DFT results

- CaAuBi2 (P4/nmm), neutral Bi-on-Au antisite, 32-atom cell, from the pure elements: BEEF-vdW (remark: doubtful: it includes the strain energy of another functional's geometry) defect formation enthalpy ΔH_f 0.98 eV
- InNi2CoSb (P-6m2, #187), neutral Sb monovacancy, 30 atoms per supercell, pure elements as reference: PBEsol defect formation enthalpy ΔH_f 2.09 eV
- ordered Cs0.6Li0.4Br (Imm2, #44), neutral Cs monovacancy (site 2 of 2), 30 atoms per supercell, pure elements as reference: BLYP (remark: doubtful: it includes the strain energy of another functional's geometry) defect formation enthalpy ΔH_f 4.14 eV
- PtLaSi2 (Cmcm, #63), neutral Si monovacancy (3-fold site), 32 atoms per supercell, pure elements as reference: SG4 (remark: doubtful: it includes the strain energy of another functional's geometry) defect formation enthalpy ΔH_f 2.23 eV
- InNbHf (I4mm, #107), neutral In monovacancy, 27 atoms per supercell, pure elements as reference: PBEsol defect formation enthalpy ΔH_f 2.27 eV
- PdTe2O5 (C2/c, #15), neutral native O interstitial, 32 atoms per supercell, pure elements as reference: r²SCAN defect formation enthalpy ΔH_f 0.98 eV
- CrNaCs2F6 (Fm-3m, #225), neutral Cs monovacancy, 40 atoms per supercell, pure elements as reference: TM (remark: doubtful: it includes the strain energy of another functional's geometry) defect formation enthalpy ΔH_f 4.78 eV
- AlGa2N3 (C2221, #20), neutral H interstitial defect, 48 atoms per supercell, pure elements as reference: PET-OMat-S (machine-learned potential) defect formation enthalpy ΔH_f 1.33 eV